HSE predicts that C on Si's site near the interface of nitrided SiO2 on 4H-SiC(11-20) (0.9 Å into the 4H-SiC from interface 1, at a site bonded to 1 C + 2 N + 1 O) (remark: one site in one model; one charge is only metastable; this method missed its lab check; includes rebonding) has an E_opt(-2 → -1) above EV of 4H-SiC of 2.14 eV, a Franck-Condon relaxation energy in charge state -1 after the vertical transition from -2 of 1.70 eV and a ΔQ between the relaxed geometries of charge states -1 and -2 of 7.3 amu^½ Å.
HSE predicts that an extra carbon atom in an interstitial position near the Al₂O₃/SiC(0001) boundary (4H polytype) (1.0 Å into the amorphous Al2O3 from interface 1, the Si face, (0001), of 4H-SiC against Al2O3, bonded to 1 O + 1 Si at charge +2, bonded to 1 Al + 1 H + 1 O + 1 Si at charge -2) (remark: one site in one model; includes a wider rearrangement of the stack; this method missed its lab check; includes rebonding) has an E_opt(+1 → 0) above EV of 4H-SiC of 3.04 eV, a Franck-Condon relaxation energy in charge state 0 after the vertical transition from +1 of 1.46 eV, an E_opt(0 → +1) above EV of 4H-SiC of -0.19 eV, a Franck-Condon relaxation energy in charge state +1 after the vertical transition from 0 of 1.77 eV and a ΔQ between the relaxed geometries of charge states +1 and 0 of 7.4 amu^½ Å.